DFT results

GaSb, Gd-for-Ga substitution (Gd_{Ga}) / r2SCAN+rVV10 / Bader charge of the Gd atom in charge state 0 1.52 e